Simulation summary

Formula & Symmetry & Functional & Shear modulus [GPa] & Young's modulus [GPa] \\
\hline
CaLaAlSi & Amm2 & r2SCAN & 35 & 86 \\
RbMgSb & P6₃/mmc, No. 194 & r2SCAN & 16 & 38 \\